{"compound": "V4WIr5", "space_group": "P4/mmm", "system": "(110) surface, 7.7 Å film", "method": "DFT-PBEsol", "near-Fermi-level density of states (DOS, window half-width ≈ 0.2 eV) [states/eV per atom]": 1.232}
{"compound": "Sr3Ca2Sb3", "space_group": "P63/mcm", "system": "Sc substituting for Ca, 1 in 8", "method": "DFT-r2SCAN", "substitution energy E_sub [eV]": 1.3}
{"compound": "Mg3Al2Se6", "space_group": "R3", "system": "neutral Al interstitial, 33-atom cell, from the pure elements", "method": "WC", "remark": "doubtful: it includes the strain energy of another functional's geometry", "ΔEf [eV]": 1.7}
{"compound": "(11-20) rhombohedral Nb2Mo3 surface", "space_group": "R-3m", "system": "9.0 Å thick film", "method": "DFT-HSE06", "near-Fermi-level density of states (DOS, window half-width ≈ 0.2 eV) [states/eV per atom]": 0.587}